First-principles data

Within r²SCAN+rVV10, the reaction O-Sn(NMe2)3* + H2S → O-Sn(NMe2)2(SH)* + HNMe2 (co-reactant's ligand exchange; following O-H* + Sn(NMe2)4 → O-Sn(NMe2)3* + HNMe2; the grafted Sn is bonded to one O of the surface) on (101) surface of α-cristobalite SiO$_{2}$ with 4.9 Q³ silanols per nm² (1.63 nm² cell) is found to have a change in the cell's outward dipole (after the step, with any gaseous product gone, from the surface before the step) of -0.18 e Å.
Within r²SCAN+rVV10, the etch step (*Si)3SiBr + NH3(g) → (*Si)3Si(NH2) + HBr(g) (NH3 replacing Br) on Si(111) with a single bromine atom chemisorbed on each first-layer silicon atom (1.15 nm² cell) is found to have a change in the cell's outward dipole (after the step, with any gaseous product gone, from the surface before the step) of 0.09 e Å.